Calculated properties

Hg₂S₄Si in No. 82, Bi_Hg (site 2 of 2), 1 out of 10
functional: LDA
remark: doubtful: it includes the strain energy of another functional's geometry
ΔE_sub: 1.62 eV

CrPt₉Sc₂ in No. 123, Mn_Sc, 1 out of 4
functional: r2SCAN
ΔE_sub: 2.46 eV

Co₃Si in No. 194, Mo_Co, 1 out of 18
functional: PET-OMat-S (machine-learned potential)
ΔE_sub: 0.46 eV

AuGa₃Ge₂La₃ in No. 157, Cd_Au, 1 out of 6
functional: PET-OMAD-S (machine-learned potential)
ΔE_sub: 1.09 eV

MnAl6 in Cmcm, Ag substituting for Mn, 1 in 6
functional: MACE-MPA-0 (machine-learned potential)
ΔE_sub: 2.00 eV

PtAg3 in I4/mmm, Au substituting for Ag (site 1 of 2), 1 in 24
functional: LDA
remark: doubtful: it includes the strain energy of another functional's geometry
ΔE_sub: -0.09 eV

Nb2PdSi2 in P4/mbm, Hf substituting for Nb, 1 in 12
functional: OFR2
remark: doubtful: it includes the strain energy of another functional's geometry
ΔE_sub: -0.57 eV

InPd₂Y₂ in No. 127, Li_Pd, 1 out of 12
functional: r2SCAN
ΔE_sub: 1.66 eV

CrO₂Sn in No. 194, Bi_Sn, 1 out of 8
functional: HSE06
remark: doubtful: it includes the strain energy of another functional's geometry
ΔE_sub: 0.67 eV

BiInRh in No. 216, Fe_Rh, 1 out of 8
functional: PBEsol
ΔE_sub: 1.51 eV

NiYZn₄ in No. 187, Cd_Zn (6-fold site), 1 out of 24
functional: PBEsol
ΔE_sub: 0.53 eV

BCNiTb in No. 129, Co_Ni, 1 out of 8
functional: PBEsol
ΔE_sub: 0.05 eV

AlCu₄Sc in No. 216, Zn_Al, 1 out of 4
functional: LDA
remark: doubtful: it includes the strain energy of another functional's geometry
ΔE_sub: 0.49 eV

zinc oxide in No. 156, Al_Zn (site 4 of 5), 1 out of 15
functional: r2SCAN
ΔE_sub: -2.71 eV

Co5Ni3Si4 in Pm, Sb substituting for Si (site 4 of 4), 1 in 8
functional: LDA
remark: doubtful: it includes the strain energy of another functional's geometry
ΔE_sub: 2.46 eV

ringwoodite (magnesium orthosilicate), Rh_Mg, 1 out of 8
functional: LDA
remark: doubtful: it includes the strain energy of another functional's geometry
ΔE_sub: 6.26 eV